First-principles data

Cd<sub>3</sub>Hg<sub>3</sub>Se<sub>2</sub>Te<sub>2</sub>S<sub>2</sub> in Cm by r2SCAN+rVV10 => alloy formation enthalpy from the Cm parent compounds Cd<sub>3</sub>Hg<sub>3</sub>Se<sub>2</sub>Te<sub>4</sub> and Cd<sub>3</sub>Hg<sub>3</sub>Se<sub>2</sub>S<sub>4</sub> 11.03 meV atom⁻¹